{"compound": "ZrTiSiGe", "space_group": "Pmmm", "system": "+2% uniaxial strain along [001]", "method": "DFT (PBEsol)", "density of electronic states g(E) within roughly 0.2 eV on either side of the Fermi level [states/eV per atom]": 0.538, "mean carrier speed at the Fermi energy [10⁵ m/s]": 3.639, "strain energy per atom [meV per atom]": 1.309, "axial stress under uniaxial loading (tensile positive) [GPa]": 1.563}
{"compound": "MoF", "space_group": "No. 225", "system": "at 10 gigapascals", "method": "optB88-vdW", "density of electronic states g(E) within roughly 0.2 eV on either side of the Fermi level [states/eV per atom]": 1.416, "mean carrier speed at the Fermi energy [10⁵ m/s]": 3.621}
{"compound": "MoCrN2", "space_group": "No. 164", "method": "DFT (PBE)", "remark": "doubtful", "density of electronic states g(E) within roughly 0.2 eV on either side of the Fermi level [states/eV per atom]": 0.684, "mean carrier speed at the Fermi energy [10⁵ m/s]": 4.330}
{"compound": "NiPtCo3Fe5", "space_group": "No. 38", "method": "DFT (PBEsol)", "density of electronic states g(E) within roughly 0.2 eV on either side of the Fermi level [states/eV per atom]": 1.046, "spin polarization ratio near the Fermi energy [%]": -36.13, "largest atomic spin magnetic moment [Bohr magnetons]": 2.625}
{"compound": "AgAl", "space_group": "No. 123", "method": "DFT (PBEsol)", "density of electronic states g(E) within roughly 0.2 eV on either side of the Fermi level [states/eV per atom]": 0.367}
{"compound": "Li2BiPO6", "space_group": "P4/m", "system": "at 6 GPa", "method": "optB88-vdW", "density of electronic states g(E) within roughly 0.2 eV on either side of the Fermi level [states/eV per atom]": 0.526}
{"compound": "GePb2C2Sn", "space_group": "P3m1", "method": "DFT (PBE)", "density of electronic states g(E) within roughly 0.2 eV on either side of the Fermi level [states/eV per atom]": 0.434}
{"compound": "NbMo2S3Se3", "system": "sheet", "method": "GFN1-xTB (tight binding)", "density of electronic states g(E) within roughly 0.2 eV on either side of the Fermi level [states/eV per atom]": 0.731}